DFT results

According to r2SCAN, SrSiF (R-3m) has an energy separation between the two highest valence bands of 0.35 eV.
According to r2SCAN+rVV10, Cs₂NaVS₄ (P2₁/m) has an energy separation between the two highest valence bands of 0.01 eV.
At the r2SCAN+rVV10 level, RbLiBeBr₄ (P2₁/m) shows an energy separation between the two highest valence bands of 0.57 eV.
At the r2SCAN+rVV10 level, ordered SnBr₀.₅Cl₁.₅ (C2/m) shows an energy separation between the two highest valence bands of 0.01 eV.
According to r2SCAN+rVV10, CsDyCdTe₃ (Cmcm) has an energy separation between the two highest valence bands of 0.05 eV.
At the r2SCAN level, Ca2ScNbO6 (P21/c) shows an energy separation between the two highest valence bands of 0.00 eV.
According to r2SCAN, KBeInF6 (P21/m) has an energy separation between the two highest valence bands of 0.00 eV.
At the r2SCAN+rVV10 level, C₇H₃ClN₄ (P2₁/c) shows an energy separation between the two highest valence bands of 0.00 eV.
At the r2SCAN+rVV10 level, Cs₂SrCaBr₆ (Fm-3m) shows an energy separation between the two highest valence bands of 0.00 eV.
According to r2SCAN, LiDFP (C2/c) has an energy separation between the two highest valence bands of 0.00 eV.
At the r2SCAN level, KNa2BN2 (I4/mmm) shows an energy separation between the two highest valence bands of 0.00 eV.
At the r2SCAN level, KNd(SO4)2 (P-1) shows an energy separation between the two highest valence bands of 0.03 eV.
According to r2SCAN+rVV10, C₁₇H₁₀BrNO₄ (P2₁) has an energy separation between the two highest valence bands of 0.00 eV.
At the r2SCAN level, HoTm5N6 (C2/m) shows an energy separation between the two highest valence bands of 0.00 eV.
According to r2SCAN, Li₃Mg₂NbO₆ (Fddd) has an energy separation between the two highest valence bands of 0.00 eV.
At the r2SCAN level, CaSbO₂Br (P2₁/m) shows an energy separation between the two highest valence bands of 0.67 eV.